DFT results

Mg₂Cd₂Se₃S [Imm2, orthorhombic] / mBJ (remark: doubtful) / average electron effective mass: 0.32 m_e